r²SCAN predicts that In₂Ga₂SSe₃ (space group P3m1) has a computed smallest direct gap of 0.989 eV.
GGA-PBE gives ε-FeSi (space group P213) (+2.4% uniaxial strain along [001]) an energy relative to the unstrained cell of 5.681 meV/atom and a uniaxial stress, positive in tension of 6.819 GPa.
GGA-PBE predicts that Ru₂PdIrSi₂ (space group P6̄m2) has an energy of formation of -0.3 eV/atom.
r²SCAN predicts that a two-dimensional structure of InGaTe₂ (remark: doubtful) has an electron affinity of 4.0 eV.
MACE-MPA-0 (machine-learned potential) gives TaHfC₂ (space group P4/mmm) a volume of 12 Å³/atom.
MACE-MPA-0 (machine-learned potential) predicts that LaBiAl₂O₆ (space group P4₂/mcm) has a highest zone-centre vibration of the computed cell of 698.4 cm⁻¹ and an energy relative to the I-42m order of 1.277 meV/atom.
LDA gives ScInGa₂O₆ (space group R3) ([11̄00] axis strained uniaxially by +2%) a computed smallest direct gap of 2.792 eV.
r²SCAN gives Zr₂PtNiSi₄ (space group Pm) (+2% biaxial strain parallel to (001), zero out-of-plane strain) a computed band gap of 0.0 eV.